SrCa3Al3Si5 in P3m1, pair: Al Si by a learned potential, in random cells that it relaxed and DFT didn't → ordering energy from a machine-learning potential, with cells relaxed by the potential rather than by DFT 41 meV atom⁻¹
DyCu2Si2 in I4/mmm, pair: Cu Si by a learned potential, in random cells that it relaxed and DFT didn't → ordering energy from a machine-learning potential, with cells relaxed by the potential rather than by DFT 230 meV atom⁻¹
TaReSi4 in P4/mmm, pair: Re Ta by a learned potential, in random cells that it relaxed and DFT didn't → ordering energy from a machine-learning potential, with cells relaxed by the potential rather than by DFT -8 meV atom⁻¹
CaCuPt2O6 in Cmmm, pair: Ca Cu by a learned potential, in random cells that it relaxed and DFT didn't → ordering energy from a machine-learning potential, with cells relaxed by the potential rather than by DFT 114 meV atom⁻¹
Sc2InAl5 in P4/mmm, pair: Al In by a learned potential, in random cells that it relaxed and DFT didn't → ordering energy from a machine-learning potential, with cells relaxed by the potential rather than by DFT -1 meV atom⁻¹
TcAlGe in P4/nmm, pair: Al Ge by a learned potential, in random cells that it relaxed and DFT didn't → ordering energy from a machine-learning potential, with cells relaxed by the potential rather than by DFT 6 meV atom⁻¹
TiTa10Nb3C7 in P3, pair: Nb Ta by a learned potential, in random cells that it relaxed and DFT didn't → ordering energy from a machine-learning potential, with cells relaxed by the potential rather than by DFT 1 meV atom⁻¹
RhIr2Sn3 in Amm2, pair: Ir Rh by a learned potential, in random cells that it relaxed and DFT didn't → ordering energy from a machine-learning potential, with cells relaxed by the potential rather than by DFT 0.0 meV atom⁻¹
CsTi4Ge2Si2Te4 in Cmm2, pair: Ge Si by a learned potential, in random cells that it relaxed and DFT didn't → ordering energy from a machine-learning potential, with cells relaxed by the potential rather than by DFT -1 meV atom⁻¹
Pd2Cu11Zn7 in P4/mmm, pair: Cu Zn by a learned potential, in random cells that it relaxed and DFT didn't → ordering energy from a machine-learning potential, with cells relaxed by the potential rather than by DFT 27 meV atom⁻¹
RbTlCdSe3 in Cc, pair: Cd Tl by a learned potential, in random cells that it relaxed and DFT didn't → ordering energy from a machine-learning potential, with cells relaxed by the potential rather than by DFT 38 meV atom⁻¹
Co4Ni4Pd in I4/mmm, pair: Co Ni by a learned potential, in random cells that it relaxed and DFT didn't → ordering energy from a machine-learning potential, with cells relaxed by the potential rather than by DFT 9 meV atom⁻¹
SrTi2SnO6 in I4mm, pair: Sn Sr by a learned potential, in random cells that it relaxed and DFT didn't → ordering energy from a machine-learning potential, with cells relaxed by the potential rather than by DFT 0.0 meV atom⁻¹